Computed values

Formula & Case & Method & Remark & BDE at 0 K [eV] \\
\hline
the gas-phase dissociation NHMe → CH2=NH + H & parent molecule: methylaminyl radical & r2SCAN-D4//ωB97X-D3(BJ) & not checked against measurements & 1.53 \\